DFT results

Compound, Space group, Functional, Result
Ca2MnGaO5, Pnma, HSE06, theoretical bandgap energy 0.64 eV
Pt2AuZn intermetallic, R-3m, r2SCAN, "unscreened Drude plasma energy 7.13 eV; minimum principal-axis bare plasma energy ħω_p,min 6.09 eV; position of the lowest plasmon resonance 22.30 eV; plasmonic figure of merit −ε′/ε″ at 633 nm 0.76; solar energy absorption of an opaque layer 31 %; T_vis of a 10 nm film 32 %"